We ran PBEsol+D3(BJ) on Cu₄Zn₂Si₂TeSe₇ (space group P1) (two solute atoms near each other) (remark: doubtful: it includes the strain energy of another functional's geometry) and found that its interaction energy of the pair (negative for attraction) is 0.124 eV.
When In₇SnAs₅Sb (space group P1) (distant dopant pair) is calculated with SevenNet-0 (machine-learned potential), the interaction energy of the pair (negative for attraction) is -0.009 eV.
When Ba₄BO₇ (space group P1) (two solute atoms near each other) is calculated with MACE-MPA-0+D3(BJ) (machine-learned potential) (remark: doubtful), the interaction energy of the pair (negative for attraction) is 5.678 eV.
We ran hybrid DFT (HSE06) on Pd₈TaIn₇ (space group Fd-3m) (distant dopant pair) (remark: doubtful: it includes the strain energy of another functional's geometry) and found that its interaction energy of the pair (negative for attraction) is 0.505 eV.